Calculations on W impurity in gold (space group No. 225) with RPBE on r2SCAN geometries (remark: the same calculation in r2SCAN missed its lab check on differences between solutes) yield an equilibrium activation energy for diffusion by the vacancy mechanism, relative to its most stable site of 1.70 eV.